Simulation summary

low-pressure BMg3N3, +1.5% biaxial strain in the (0001) plane by DFT-r2SCAN → minimum optical phonon frequency ω_min at the Γ point (imaginary modes negative) 52.75 cm⁻¹
orthorhombic FeHfNb in Imma, no. 74, on the lattice of TaNbFe by DFT-PBEsol → minimum optical phonon frequency ω_min at the Γ point (imaginary modes negative) 63.01 cm⁻¹
Zn2Cd4SeTe5 in P3m1, +1.5% biaxial strain in the (0001) plane by DFT-r2SCAN → minimum optical phonon frequency ω_min at the Γ point (imaginary modes negative) 20.88 cm⁻¹
orthorhombic B2FeMn3 in Fmm2, no. 42, +1% biaxial strain in the (001) plane by DFT-r2SCAN → minimum optical phonon frequency ω_min at the Γ point (imaginary modes negative) 253.1 cm⁻¹
LiCuHfBr6 in R3, +2.25% shear strain between [1-100] and [0001] by r2SCAN+D3(BJ) → minimum optical phonon frequency ω_min at the Γ point (imaginary modes negative) 49.17 cm⁻¹
monoclinic Mo2Ni6Ru3W in C2/m, no. 12, -2.4% biaxial strain in the (001) plane by DFT-PBEsol → minimum optical phonon frequency ω_min at the Γ point (imaginary modes negative) 92.00 cm⁻¹
hexagonal ordered Nb2Si0.5Ge0.5C in P-6m2, no. 187 by DFT-PBEsol → minimum optical phonon frequency ω_min at the Γ point (imaginary modes negative) 106.5 cm⁻¹, ab-plane electron-phonon resistivity at 300 K 19.89 μΩ·cm, e-ph resistivity at 300 K (I ∥ c) 20.19 μΩ·cm, EPC constant λ 0.407, conduction-electron mean free path at 300 K 7.674 nm
Cu2HgTiS4 in I-42m by PET-MAD-S 1.6 (machine-learned potential) → minimum optical phonon frequency ω_min at the Γ point (imaginary modes negative) 42.06 cm⁻¹
orthorhombic ordered Hf0.75Ti0.25Ir in Imm2, no. 44, -1% biaxial strain in the (100) plane by DFT-r2SCAN → minimum optical phonon frequency ω_min at the Γ point (imaginary modes negative) 55.82 cm⁻¹
tetragonal Ga5IrLa in P4/mmm, no. 123, on the lattice of LaCoGa5 by HSE03 → minimum optical phonon frequency ω_min at the Γ point (imaginary modes negative) 80.32 cm⁻¹
tetragonal BiF5Na2O in I4mm, no. 107 by SevenNet-0 (machine-learned potential) → minimum optical phonon frequency ω_min at the Γ point (imaginary modes negative) -105.5 cm⁻¹
monoclinic Co2NiPdZr2 in C2/m, no. 12 by HISS → minimum optical phonon frequency ω_min at the Γ point (imaginary modes negative) 90.49 cm⁻¹
triclinic Cl5H2In in P1, no. 1 by r2SCAN+D3(BJ) → minimum optical phonon frequency ω_min at the Γ point (imaginary modes negative) 47.52 cm⁻¹
trigonal AlAs6Ga2In3 in P3m1, no. 156 by DFT-PBEsol → minimum optical phonon frequency ω_min at the Γ point (imaginary modes negative) 30.11 cm⁻¹, directionally averaged lattice thermal conductivity κL at 300 K 11.99 W m-1 K-1, phonon thermal conductivity perpendicular to the c-axis at 300 K 13.85 W m-1 K-1, direction-averaged lattice contribution to the thermal conductivity at 300 K with every element isotopically pure 12.05 W m-1 K-1
trigonal CGeSi in P3m1, no. 156, -2% uniaxial strain along [0001] by DFT-r2SCAN → minimum optical phonon frequency ω_min at the Γ point (imaginary modes negative) 90.32 cm⁻¹
monoclinic PdPt2Sc2Zr in C2/c, no. 15, +2% biaxial strain in the (001) plane, other dimensions held by DFT-PBEsol → minimum optical phonon frequency ω_min at the Γ point (imaginary modes negative) -53.77 cm⁻¹
tetragonal BCoLaN in P4/nmm, no. 129 by PET-OMAD-S (machine-learned potential) → minimum optical phonon frequency ω_min at the Γ point (imaginary modes negative) -38.16 cm⁻¹
cubic AlAsO4 in F-43m, no. 216 by B1WC → minimum optical phonon frequency ω_min at the Γ point (imaginary modes negative) -105.1 cm⁻¹
GaAl2AsSb2 in P3m1 by DFT-PBEsol → minimum optical phonon frequency ω_min at the Γ point (imaginary modes negative) 30.94 cm⁻¹, directionally averaged lattice thermal conductivity κL at 300 K 16.28 W m-1 K-1, phonon thermal conductivity perpendicular to the c-axis at 300 K 18.99 W m-1 K-1, direction-averaged lattice contribution to the thermal conductivity at 300 K with every element isotopically pure 16.50 W m-1 K-1
tetragonal As2Ga2NbTi in P4mm, no. 99 by DFT-r2SCAN → minimum optical phonon frequency ω_min at the Γ point (imaginary modes negative) 85.80 cm⁻¹
hexagonal Al4C4Si, -1.5% biaxial strain in the (0001) plane by DFT-HSE06 → minimum optical phonon frequency ω_min at the Γ point (imaginary modes negative) 84.30 cm⁻¹
1T-HfSe2, -1.6% uniaxial strain along [11-20] by r2SCAN+D3(BJ) → minimum optical phonon frequency ω_min at the Γ point (imaginary modes negative) 105.2 cm⁻¹
PtSnTe3S in P3m1, +1% uniaxial strain along [11-20], other dimensions held by rVV10 → minimum optical phonon frequency ω_min at the Γ point (imaginary modes negative) 30.68 cm⁻¹
tetragonal AlBCu2S4 in I-4, no. 82, +1.6% biaxial strain in the (001) plane, other dimensions held by DFT-PBEsol → minimum optical phonon frequency ω_min at the Γ point (imaginary modes negative) 87.96 cm⁻¹
L12 Rh3Zr, +3.6% biaxial strain in the (111) plane by DFT-r2SCAN → minimum optical phonon frequency ω_min at the Γ point (imaginary modes negative) 114.2 cm⁻¹
orthorhombic NbSbTa2 in Ama2, no. 40 by DFT-PBEsol → minimum optical phonon frequency ω_min at the Γ point (imaginary modes negative) 93.28 cm⁻¹, EPC constant λ 0.302, conduction-electron mean free path at 300 K 6.217 nm
tetragonal Pb3S2Se in I4/mmm, no. 139, at 2 GPa by DFT-PBEsol → minimum optical phonon frequency ω_min at the Γ point (imaginary modes negative) 31.80 cm⁻¹
tetragonal BeGe2P4Pb in I-4, no. 82 by DFT-PBEsol → minimum optical phonon frequency ω_min at the Γ point (imaginary modes negative) 35.45 cm⁻¹
tetragonal NPSc2 in P4/mmm, no. 123, at 3 GPa by PET-OMat-S (machine-learned potential) → minimum optical phonon frequency ω_min at the Γ point (imaginary modes negative) -214.9 cm⁻¹
trigonal C2N4Ru3Ti3 in P3m1, no. 156 by DFT-PBEsol → minimum optical phonon frequency ω_min at the Γ point (imaginary modes negative) -57.16 cm⁻¹
NbTi5C6 in P-3m1, +1.5% uniaxial strain along [0001] by DFT-r2SCAN → minimum optical phonon frequency ω_min at the Γ point (imaginary modes negative) 104.5 cm⁻¹
tetragonal Mo5V3 in P4/mmm, no. 123, -1.5% biaxial strain in the (001) plane by SevenNet-0 (machine-learned potential) → minimum optical phonon frequency ω_min at the Γ point (imaginary modes negative) 47.21 cm⁻¹